## CuPt-ordered InAs₀.₅Sb₀.₅, -1% biaxial strain in the (10-10) plane
CHGNet 0.3.0 (machine-learned potential) results
energy relative to the unstrained cell: 0.099 meV/atom
mean in-plane stress, positive in tension: -0.033 GPa

## hexagonal TaWS₂Se₂ [P6̄m2, no. 187], +3% biaxial strain in the (0001) plane
optB88-vdW results
density of states within about 0.2 eV of the Fermi level: 0.481 states/eV per atom
energy relative to the unstrained cell: 25.83 meV/atom
mean in-plane stress, positive in tension: 6.367 GPa

## trigonal CsAu₃Se₂ [P3̄m1, no. 164], on the lattice of CsAu3S2
MACE-MPA-0 (machine-learned potential) results
shear modulus (Hill average): 3.16 GPa
Young's modulus (Hill average): 8.30 GPa
elastic constant C11: 15.27 GPa
elastic constant C12: 8.51 GPa
elastic constant C13: 6.02 GPa
elastic constant C33: 6.21 GPa

## trigonal In₂GaAs₂Sb [P3m1, no. 156]
DFT-PBE results
formation energy: -0.17 eV per atom